Simulation summary

Compound & Symmetry & Functional & Density of electronic states at ε$_{F}$ [per eV per atom] \\
\hline
Y$_{8}$In$_{2}$Ga & C2/m & DFT-r2SCAN & 0.89 \\
Ti$_{2}$FeAl & P4/mmm & DFT-r2SCAN & 0.62 \\
YFe$_{3}$Ge$_{2}$ & C2/m & DFT-r2SCAN & 0.36 \\
LuIn3 & Pm-3m & DFT-r2SCAN & 0.48 \\
MoCoIr$_{2}$ & Amm2 & DFT-r2SCAN & 0.58 \\
LaNiGe$_{2}$ & Cmcm & DFT-r2SCAN & 0.45 \\
CsPdNpSe$_{3}$ & Cmcm & r²SCAN+rVV10 & 0.43 \\
La$_{6}$AuAl$_{2}$ & P-62m & DFT-r2SCAN & 1.19 \\